Within PBEsol ΔSCF on r2SCAN+rVV10 geometries, a C atom (in a molecule with no bond to the surface; bonded to 2 H, N and C; one of 4 alike) of intact adsorbed Hf(NEtMe)4 on NH2/NH-terminated β-Si3N4(0001) with 6.0 NH2 nm⁻² and 6.0 NH nm⁻² (0.67 nm⁻² coverage) (remark: not checked against measurements) is found to have a C 1s XPS peak shift in binding energy, referenced to C with bonds to 2 H, N and C in Hf(NEtMe)4 vapour of -0.56 eV.
Within PBEsol ΔSCF on r2SCAN+rVV10 geometries, a C atom (in C3H9Si; bonded to 3 H and Si; one of 3 alike) of reacted SiMe3F (split into C3H9Si (on O) and F (on Hf)) on hydroxylated monoclinic HfO2(-111) surface (2.3 terminal OH/nm², 2.3 bridging OH/nm²) (0.76 nm⁻² coverage) (remark: not checked against measurements; other products may be lower) is found to have a core-level C 1s binding-energy shift (relative to C bonded to 3 H and Si in gaseous SiMe3F) of -0.38 eV.
Within PBEsol ΔSCF on r2SCAN+rVV10 geometries, a C atom (in C2H5Zn; bonded to 3 H and C) of reacted ZnEt2 (split into C2H5Zn (on Ta) and C2H5 (on Ta)) on adsorbate-free Ta (110) facet (0.81 nm⁻² coverage) (remark: not checked against measurements; other products may be lower; a charge-transfer final state, so the main line may lie higher) is found to have a ΔBE (C 1s, adsorbate-free surface WF added) vs. C bonded to 3 H and C in DEZn gas of -1.15 eV.
A C atom (in a molecule with no bond to the surface; bonded to H and 2 C; one of 5 alike) of intact adsorbed PhSH on hydroxylated (0001) surface of α-Al2O3 with a bridging OH density of 15.3 nm⁻² (0.73 nm⁻² coverage) was studied in r2SCAN ΔSCF on r2SCAN+rVV10 geometries (remark: not checked against measurements), where its core-level C 1s binding-energy shift (relative to C bonded to H and 2 C in gaseous PhSH, a mean over 5 such atoms) equals -0.87 eV, its initial-state part of the C 1s shift (relative to C bonded to H and 2 C in gaseous PhSH, a mean over 5 such atoms) equals -0.04 eV and its final-state (screening) part of the C 1s shift (relative to C bonded to H and 2 C in gaseous PhSH, a mean over 5 such atoms) equals -0.83 eV.
A C atom (in C2H5; bonded to 2 H and C, and to Ti of the surface; one of 2 alike) of the adsorbed product of the step ZnEt* → Zn* + Et* (earlier: ZnEt2 dissociates at its bond to Et) on clean TiN(100) surface (0.86 nm⁻² coverage) was studied in r2SCAN ΔSCF on r2SCAN+rVV10 geometries (remark: not checked against measurements; the product may have lower forms), where its ΔBE (C 1s, adsorbate-free surface WF added) vs. C bonded to 3 H and C in DEZn gas equals -4.34 eV, its initial-state part of the C 1s shift (relative to C bonded to 3 H and C in gaseous ZnEt2, after adding the adsorbate-free surface's work function) equals -1.48 eV and its final-state (screening) part of the C 1s shift (relative to C bonded to 3 H and C in gaseous ZnEt2, after adding the adsorbate-free surface's work function) equals -2.86 eV.
Within r2SCAN ΔSCF on r2SCAN+rVV10 geometries, a C atom (in C3HCoNO4; bonded to O and Co; one of 3 alike) of reacted Co(CO)3(NO) (turned into C3HCoNO4 (with H from the slab, on Si)) on Si(100)-(2×1) with every dimer capped by one OH and one H, the OH groups aligned on one side of the row (0.85 nm⁻² coverage) (remark: not checked against measurements; the surface is metastable, as it has a lower form; other products may be lower; less sure, as electrons probably drifted into a level that the hole pulls down) is found to have a C 1s binding energy shift relative to C bonded to O and Co in gas-phase Co(CO)3(NO) of -2.48 eV and a C 1s final-state shift referenced to the C bonded to Co and O in Co(CO)3(NO)(g) of -1.78 eV.
Within PBEsol ΔSCF on r2SCAN+rVV10 geometries, a C atom (bonded to 2 H and 2 C; C-C 1.51 to 1.52 Å) of intact adsorbed BuNH2 on adsorbate-free W (110) facet (0.88 nm⁻² coverage) (remark: not checked against measurements) is found to have a core-level C 1s binding-energy shift (relative to C bonded to 2 H and 2 C in gaseous BuNH2, 1.52 and 1.53 Å from its heavy neighbours, after adding the adsorbate-free surface's work function) of -0.67 eV.
Within PBEsol ΔSCF on HSE06 geometries, a C atom (bonded to 1 H at 1.09 Å and 3 Si at 1.88 Å; bonded to the added H; 4.0 Å into the 4H-SiC from the interface) at interstitial H (charge +1; 2.9 Å into the 4H-SiC from the interface) in a stack of SiO2 on (1-100) 4H-SiC (remark: atoms' shifts narrowly missed their lab check; one small model of the interface) is found to have a C 1s binding energy shift with respect to the average in the interior of defect-free 4H-SiC of 0.84 eV, an initial-state C 1s CLS vs. the mean line of the defect-free 4H-SiC interior of 0.81 eV and a screening contribution to the C 1s binding-energy shift, referenced to the average peak position inside the 4H-SiC without the defect of 0.03 eV.